Calculated properties

α-Al₂O₃, substitutional Li on the Al site (Li(Al)), net spin moment: 0 μB for charge 0, 1 μB for charge -1
functional: HSE06 hybrid DFT
remark: from an extrapolated curve; such values missed their lab check
Franck–Condon shift dFC in charge state 0, from the geometry of charge state -1: 2.14 eV